First-principles data

Q: What does r2SCAN meta-GGA give for interstitial C next to interstitial O in 4H-SiC (space group P63mc) (in its lowest form at each charge) (remark: not checked against measurements)?
A: The (+/0) defect level above the top of the valence band is 1.60 eV, the pressure coefficient of ε(+1/0) − E_V is -4 meV/GPa and the shift per unit pressure of the (+1/0) trap depth measured from the conduction band edge, E_C − E_T is 6 meV/GPa.

Task: estimate the HSE06 hybrid DFT result for a substitutional gold impurity at the gallium site in indium gallium zinc oxide (space group P2/m) (cation-ordered structure, total magnetic moment 0 μB for q = 0 and 1 μB for q = -1).
Answer: (0/−) defect level above the top of the valence band 2.52 eV and (0/−) defect level below the bottom of the conduction band 0.50 eV

Task: estimate the HSE06 hybrid DFT result for iridium in an interstitial position in monoclinic hafnium(IV) oxide (space group P2_1/c) (spin-polarized, total moment 1 μB at charge state +4 and 0 μB at charge state +3) (remark: an unsure charge correction).
Answer: (4+/3+) defect level above the top of the valence band 0.79 eV and (4+/3+) defect level below the bottom of the conduction band 4.93 eV

Q: What does G0W0 from r2SCAN + r2SCAN relaxation energies give for Sb on Al's site in α-AlF3 (space group R-3c) (remark: an unsure finite-size correction; the host's gap may be too narrow; not converged with the cell's size; not checked against measurements)?
A: The (2+/+) defect level above the top of the valence band is 5.69 eV.

Q: What does HSE06 hybrid DFT give for Co on Mo's site in 2H-MoS2 (space group P63/mmc) (remark: less sure for a partly filled d or f shell; this method missed its lab check)?
A: The (0/−) defect level above the top of the valence band is 0.38 eV, the (0/−) defect level below the bottom of the conduction band is 1.07 eV, the (−/2−) defect level above the top of the valence band is 1.00 eV and the (−/2−) defect level below the bottom of the conduction band is 0.45 eV.

Task: estimate the HISS result for interstitial N in β-Si3N4 (space group P63/m) (net spin 0 μB at charge -1 and 1 μB at charge -2, in a metastable form at charge -1) (remark: one charge is never the lowest (negative U); this method missed its lab check).
Answer: (−/2−) defect level above the top of the valence band 4.93 eV and (−/2−) defect level below the bottom of the conduction band 1.69 eV

Task: estimate the rev-vdW-DF2 result for Zr on N's site in free-standing monolayer ZrNCl (β) (remark: a shallow level, mostly set by the cell's size; depends on the cell's size; the same atoms are lower as another defect; such values missed their lab check).
Answer: (+/0) defect level above the top of the valence band 1.60 eV, (+/0) defect level below the bottom of the conduction band 0.31 eV and Fermi-level position of the +1/0 charge-state transition, with the vacuum level as zero -5.28 eV

Task: estimate the r2SCAN+rVV10 result for F at the P site of monolayer black phosphorus (free-standing) (remark: such values missed their lab check).
Answer: (0/−) defect level above the top of the valence band 1.23 eV, (0/−) defect level below the bottom of the conduction band -0.20 eV and Fermi-level position of the 0/-1 charge-state transition, with the vacuum level as zero -3.97 eV